DFT results

When the (010) surface of IrNi5 (Cm) (5.1 Å film) is calculated with HSE06, the work function Φ is 4.18 eV.

When a neutral Ge vacancy (site 5 of 5) in Ge5S2Se2Te (Cm) (30-atom cell) is calculated with PBEsol, the avg. 1NN radial relaxation around the defect (+ outward, − inward) is 0.228 Å and the max. displacement of host atoms is 0.235 Å.

We ran vdW-DF2 on a sheet of Y2CI2 (R-3m) (2 layers) and found that its electron affinity is 4.81 eV.

We ran r2SCAN on a neutral Cu-on-Pd antisite in PdCuAl2 (P4/mmm) (32-atom cell) and found that its avg. 1NN radial relaxation around the defect (+ outward, − inward) is -0.015 Å and its max. displacement of host atoms is 0.047 Å.

When Sc2Mn2Fe3CoC2 (Fmmm) is calculated with PET-OMat-S (machine-learned potential), the aggregate shear-wave velocity VS is 3.440 km s⁻¹ and the θD from the mean sound velocity is 508.4 K.

When Zn3Mg3Ni4Sr2 (Cmmm, #65) is calculated with HSE06, the volume per atom is 18.6 A^3/atom.

We ran r2SCAN+D3(BJ)-ATM on an As substitutional on Te in ZnFr2Te2 (C2/c, #15) (1 out of 12) and found that its ΔE_sub is 1.94 eV.

When the (001) surface of Ag6Al (C2/m) (18.8 Å film) is calculated with vdW-DF2 (remark: doubtful: it includes the strain energy of another functional's geometry), the surface energy σ is 0.75 J/m^2.